First-principles data

r²SCAN0 gives La1 O4 Y1 [No. 11] a computed least direct gap of 6.44 eV, a density of 4.98 g/cm³ and an energy above competing phases of 72 meV/atom. HSE06 predicts that the cesium potassium titanium oxide CsKTiO₃ [No. 15] has a computed least direct gap of 5.47 eV.